Simulation summary

formula; space group; theory; shear modulus [GPa]; Young's modulus [GPa]; Poisson ratio; density [g/cm³]; hydrostatic bulk modulus [GPa]; universal anisotropy index
V2MoTe6 (vanadium molybdenum telluride); C2/m, monoclinic; r2SCAN+rVV10; 21.4; 52.4; 0.22; 6.87; 28.7; 1.9
intermetallic TiIr4Al5; P4/mmm, tetragonal; r2SCAN; 114; 287; 0.26; 11.3; 195; 0.69
Zr2Ti3Ge4; P21/c; r2SCAN; 93.2; 229; 0.23; 6.67; 141; 0.06
Mn3Si2Te6; P-31c, trigonal; r2SCAN+rVV10; 24.7; 61.3; 0.24; 5.44; 38.1; 0.36
Heusler Fe2MnSi; -; r2SCAN; 138; 344; 0.24; 7.49; 223; 0.74
Ca3YZr2As6 (calcium yttrium zirconium arsenide); C2/m, monoclinic; r2SCAN; 42.1; 106; 0.25; 4.86; 71.3; 0.90
GaSF; P3m1, trigonal; r2SCAN+rVV10; 21.2; 54.0; 0.27; 3.51; 34.1; 1.7
Ba2IrSbN; P4/mmm, tetragonal; r2SCAN+rVV10; 35.7; 91.0; 0.27; 7.34; 58.4; 3.0
Mg4ZrTa3N8; R-3m; r2SCAN; 158; 383; 0.21; 8.24; 222; 0.21
Sr2SnSbP; P21/m, monoclinic; r2SCAN+rVV10; 14.6; 38.6; 0.32; 4.48; 35.6; 1.2
Sc2ZrRh3Ge3 (scandium zirconium rhodium germanide); Amm2, orthorhombic; r2SCAN; 77.2; 200; 0.30; 7.92; 164; 0.12
LaSc(BO3)2; R-3, rhombohedral; r2SCAN; 51.4; 138; 0.34; 4.24; 137; 1.9
Ba2Ta15O32 (barium tantalum oxide); R-3, rhombohedral; r2SCAN; 79.1; 201; 0.27; 9.30; 146; 0.16
La3ZnO (lanthanum zinc oxide); Imma, orthorhombic; r2SCAN+rVV10; 25.0; 66.9; 0.34; 6.66; 68.0; 0.26
Zn3Al2Te6 (zinc aluminum telluride); R3, rhombohedral; r2SCAN+rVV10; 21.8; 55.1; 0.26; 5.15; 38.8; 0.26
ZnGa2Te3Se; P1, triclinic; r2SCAN+rVV10; 23.9; 59.6; 0.25; 5.55; 39.0; 0.87
HfNiRh4Zn2; P4/mmm; r2SCAN; 89.8; 235; 0.31; 11.6; 205; 0.38
Ba7Br2Cl12; P-6, hexagonal; r2SCAN+rVV10; 13.1; 34.8; 0.33; 4.06; 34.7; 0.06
intermetallic Sc13Zr3; Amm2, orthorhombic; r2SCAN; 39.0; 96.9; 0.24; 3.62; 62.3; 0.02
kesterite-type Ag2ZnGeSe4; -; r2SCAN; 15.7; 43.1; 0.37; 5.60; 55.2; 0.67
intermetallic VRhPt2; P4/mmm, tetragonal; r2SCAN; 133; 340; 0.28; 15.8; 255; 0.32
intermetallic Ca2Ir2Zn3; C2/m, monoclinic; r2SCAN; 29.8; 78.4; 0.31; 8.10; 64.3; 2.5
LaNi3Ge2; P63/mmc; r2SCAN; 39.4; 107; 0.36; 7.88; 124; 1.1
Mg3NpN4 (magnesium neptunium nitride); I4/mmm, tetragonal; r2SCAN; 109; 267; 0.23; 6.77; 163; 0.35